We ran LAK on r²SCAN geometries on an O atom (neighbours In at 2.15 Å (which has 4 O), In at 2.16 Å (6 O), Zn at 2.27 Å (5 O), In at 2.29 Å (5 O); 3.55 Å from the defect) at an O vacancy holding one H (charge 0; as H on metal; the missing O was bonded to 2 In and 1 Ga; nearest metals Ga at 1.7 Å, In at 2.6 Å, Ga at 2.9 Å, Zn at 3.2 Å and Ga at 3.5 Å) in InGaZnO₄ (amorphous, low density, 5.53 g/cm³) (remark: not checked against measurements; a learned potential made the glass; it may ionize in a larger cell; this form is never the stable one in HSE06) and found that its one-third of the trace of the ¹⁷O hyperfine tensor is -78.0 MHz, its smallest-magnitude principal value of the ¹⁷O hyperfine tensor is -69.0 MHz, its principal value of A(¹⁷O) with the second-largest magnitude is -70.0 MHz and its ¹⁷O hyperfine principal value (largest in magnitude) is -95.0 MHz.